DFT results

When the reaction [C6H5N]H* + HfCp(NMe2)3 → [C6H5N]Hf(C5H5)(NMe2)2* + HNMe2 (HfCp(NMe2)3 = (cyclopentadienyl)tris(dimethylamido)hafnium) at a full inhibitor layer of aniline (bound by aniline + OH* → C6H6N* + H2O; 4.2 per nm²), less one molecule per cell, on amorphous HfO2 with 6.7 OH per nm² (1.19 nm² cell) is calculated with ωB97M-V//r²SCAN+rVV10 (remark: not checked against measurements; an unconfirmed saddle; one patch of a glass that a learned potential made), the ΔETS (vs. separated reactants) is 0.65 eV and the reaction barrier from the adsorbed state is 1.59 eV.

When HI adsorbed on bare Rh(111) (coverage 1.01 per nm², intact) is calculated with r²SCAN+rVV10 (remark: at best metastable, as a reacted form is lower in r2SCAN+rVV10), the slab deformation energy is 0.08 eV, the ΔE_def of the adsorbate is 0.05 eV, the adsorbate-surface interaction energy E_int at the adsorbed geometry is -1.10 eV, the ΔEc,nl on adsorption (nonlocal dispersion term) is -0.34 eV, the adsorption-induced change in zero-point energy is 0.02 eV and the highest adsorbate harmonic frequency is 1804 1/cm.

When one H2O molecule in amorphous TiO2 (at one cell's bottleneck, centred 1.59 Å from the nearest atom of the undisturbed glass, closest contact H to O 1.38 Å) is calculated with r²SCAN+rVV10 (remark: not checked against measurements; a learned potential made the glass; bonds of the glass change; for the intact gas, which may also react with the glass; the gas reacts beyond the saddle; a lower path may be missing), the bottleneck energy of the easiest permeation path through the glass, relative to the permeant in vacuum is 2.10 eV, the diffusion activation energy ED (maximum along the most favourable pathway through the glass, measured from the most stable site) is 3.14 eV and the zero-point energy correction to the permeation barrier is 0.11 eV.

We ran PBE0-D3(BJ) on the gas-phase reaction PH2(OiPr) → PH3 + Me2CO and found that its magnitude of the imaginary vibrational frequency at the first-order saddle point is 1041 1/cm, its dTS(C-H), breaking bond is 1.351 Å, its dTS(P-O), breaking bond is 1.992 Å and its length of the incipient P-H bond at the first-order saddle point is 1.583 Å.